{"formula": "α-cristobalite SiO2(101) with a single-silanol density of 4.9 nm⁻²", "case": "band of the rock of CH3 bonded to two Al (the lower in wavenumber of 2 such; one mode per cell) at the reacting site after the step O-SiMe3* + Al2Me6 → O-Al2Me5* + SiMe4 (earlier: SiMe3(NMe2) binds at O-H and loses NMe2 as HNMe2), cell area 1.6 nm²", "xc": "r2SCAN+rVV10", "remark": "not checked against measurements; the product may have lower forms", "IR band intensity per simulation cell (electric field along the surface normal) [km/mol]": 9.1}